| crystal | case | theory | remark | result |
|---|---|---|---|---|
| O vacancy with added NH near the interface of SiO2 on the polar faces of GaN | a-SiO₂/GaN(0001) Ga-face, interface 1, 0.7 Å into the a-SiO₂ | HISS | one site in one model; the same calculation in HSE06 missed its lab check | (+2/+1) charge transition level above the VBM of GaN 0.34 eV; (+1/0) charge transition level above the VBM of GaN 0.64 eV |
| an N vacancy near the interface of Al2SiO5 on GaN(0001) | 4.1 Å into the GaN from interface 1, the Ga face, (0001), of GaN against Al2SiO5, at a site bonded to 4 Ga | TASK | one site in one model; the same calculation in HSE06 missed its lab check | (+1/0) charge transition level above the VBM of GaN 2.51 eV; (0/-1) charge transition level above the VBM of GaN 2.61 eV |
| vacant N site near the interface of Si₃N₄ on both polar faces of GaN | 0.8 Å into GaN from interface 2, N-face GaN (0001̄) / Si₃N₄, mixed 3 Ga, 1 Si coordination | HSE06 hybrid DFT | one site in one model; a metastable level; this method missed its lab check | (+1/0) charge transition level above the VBM of GaN 2.70 eV; (+1/0) charge transition level below the CBM of GaN 0.51 eV; +1/0 trap level above the valence band edge of amorphous Si₃N₄ 2.42 eV; (+1/0) charge transition level below the CBM of amorphous Si₃N₄ 2.03 eV |
| H-decorated V_N near the interface between Al₂O₃ and GaN(0001) | 4.1 Å deep in GaN, interface 1, Ga-face (0001) GaN/Al₂O₃ | TASK | one site in one model; a metastable level in HSE06; the passivant doesn't stay bonded at the defect; the same calculation in HSE06 missed its lab check | (+2/+1) charge transition level above the VBM of GaN 2.01 eV |